First-principles data

Within DFT-PBE, ZrTiSi2 [Pmc21] is found to have a lattice constant a of 3.728 Å, a cell length b of 5.182 Å, a lattice constant c of 6.813 Å, a theoretical density of 4.927 g cm⁻³, a mean nearest-neighbor separation of 2.549 Å and a smallest interatomic separation of 2.436 Å.